β-Si3N4(0001) slab terminated by 6.0 NH2 and 6.0 NH per square nanometer of surface, N atom (in Cl2H3N2Si; bonded to H, N and Si) of the adsorbed product of the step N-SiCl3* + N2H4 → N-SiCl2(NHNH2)* + HCl (earlier: SiCl4 binds at N-H and loses Cl as HCl), surface coverage 0.67 nm⁻²
functional: r2SCAN ΔSCF on r2SCAN+rVV10 geometries
remark: its lab check passed, but had no case like this; the product may have lower forms
N 1s BE (vs. E_vac of the adsorbate-free surface, one-point calibration to experiment): 403.98 eV
E_B(N 1s) − E_B(substrate N 1s): 3.56 eV
N 1s CLS in the initial-state approximation, relative to the substrate peak: 2.49 eV
final-state contribution to the N 1s core-level shift relative to the substrate peak: 1.07 eV

sandwich of non-crystalline HfO2 between TaN(001) slabs (oxygen content raised by 4.8 atoms per nm²), N atom (bonded to 5 Ta at 2.11 to 2.34 Å and 1 Hf at 2.51 Å; 3.0 Å from the defect's centre; 0.4 Å outside the electrode's outer plane) at H on O's site (1.9 Å into the amorphous HfO2 from the electrode's outer plane) in a stack
functional: r2SCAN ΔSCF
remark: atoms' shifts narrowly missed their lab check; one small model of the interface; the stack has a lower, rebuilt form; includes a wider rearrangement of the stack; atoms move off their sites
Fermi-level-referenced N 1s binding energy (calibrated with one measured line): 397.77 eV
N 1s core-level shift relative to the mean binding energy inside the defect-free electrode: -0.26 eV

bare anatase-phase TiO2 (101) substrate, N atom (in C4H12HfN2; bonded to 2 C and Hf) of the adsorbed product of the step Hf(NMe2)3* → Hf(NMe2)2* + NMe2* (earlier: Hf(NMe2)4 dissociates at its bond to NMe2), surface coverage 0.86 nm⁻²
functional: r2SCAN ΔSCF on r2SCAN+rVV10 geometries
remark: its lab check passed, but had no case like this; the product may have lower forms
N 1s BE (vs. E_vac of the adsorbate-free surface, one-point calibration to experiment): 402.96 eV

bare AlN(10-10) surface, N atom (in C10H24N3W; bonded to 2 C and W, and to Al of the surface) of reacted W(NtBu)2(NMe2)2 (split into C10H24N3W (on Al and N) and C2H6N (on Al)), surface coverage 0.59 nm⁻²
functional: r2SCAN ΔSCF on r2SCAN+rVV10 geometries
remark: its lab check passed, but had no case like this; other products may be lower
N 1s BE (vs. E_vac of the adsorbate-free surface, one-point calibration to experiment): 403.94 eV
E_B(N 1s) − E_B(substrate N 1s): 2.83 eV
N 1s CLS in the initial-state approximation, relative to the substrate peak: 2.52 eV
final-state contribution to the N 1s core-level shift relative to the substrate peak: 0.31 eV

TiN(111) with a full NH adlayer extending the nitrogen sublattice, surface N atom (bonded to 3 Ti, and to Si of the adsorbate; level with the adsorbate-free surface's top heavy atom) beside the adsorbed product of the step N-H* + SiH3(NiPr2) → N-SiH3* + HNiPr2, surface coverage 1.08 nm⁻²
functional: r2SCAN ΔSCF on r2SCAN+rVV10 geometries
remark: its lab check passed, but had no case like this; an idealized termination; the product may have lower forms
N 1s core-level binding energy relative to E_F (calibrated against one experimental peak): 396.47 eV
E_B(N 1s) − E_B(substrate N 1s): -0.75 eV
N 1s CLS in the initial-state approximation, relative to the substrate peak: -1.17 eV
final-state contribution to the N 1s core-level shift relative to the substrate peak: 0.42 eV

amorphous HfO2 with a surface OH density of 6.7 nm⁻², N atom (bonded to 2 C and Ta, and to Hf of the surface) of intact adsorbed Ta(NMe2)5, surface coverage 0.84 nm⁻²
functional: PBEsol ΔSCF on r2SCAN+rVV10 geometries
remark: its lab check passed, but had no case like this; one small patch, and a learned potential made the glass; a bond of the surface opens
N 1s BE (vs. E_vac of the adsorbate-free surface, one-point calibration to experiment): 402.70 eV

TiN(001)/monoclinic ZrO2(010)/TiN(001) capacitor with excess oxygen (5.5 atoms/nm²), N atom (bonded to 1 C at 1.32 Å and 5 Ti at 2.26 to 2.46 Å; bonded to the added C; in the electrode's outer plane) at interstitial C (1.3 Å outside the electrode's outer plane) in a stack
functional: PBEsol ΔSCF on r2SCAN geometries
remark: atoms' shifts narrowly missed their lab check; one small model of the interface
Fermi-level-referenced N 1s binding energy (calibrated with one measured line): 398.08 eV
N 1s core-level shift relative to the mean binding energy inside the defect-free electrode: 0.68 eV
initial-state contribution to the N 1s core-level shift relative to the mean line position inside the electrode without the defect: 0.10 eV
final-state contribution to the N 1s core-level shift relative to the mean line inside the electrode without the defect: 0.58 eV

hydroxylated monoclinic ZrO2(-111), with 4.5 bridging OH per nm², N atom (in C16H41HfN4; bonded to 2 C and Hf; N-C 1.45 to 1.46 Å, N-Hf 2.06 Å; one of 2 alike) of reacted Hf(NEt2)4 (turned into C16H41HfN4 (with H from the slab, on O)), coverage 0.56 per nm²
functional: r2SCAN ΔSCF on r2SCAN+rVV10 geometries
remark: its lab check passed, but had no case like this; other products may be lower
N 1s BE (vs. E_vac of the adsorbate-free surface, one-point calibration to experiment): 401.88 eV